DFT results

1. low-density a-InGaZnO4 model with ρ = 5.53 g·cm⁻³, O atom (bonded to 2 In and 1 Ga at 1.85 to 2.35 Å), pristine, quenched model 5: DFT-r2SCAN (remark: such values missed their lab check; a learned potential made the glass) quadrupole coupling C_Q of ¹⁷O 6.02 MHz, field-gradient asymmetry η 0.54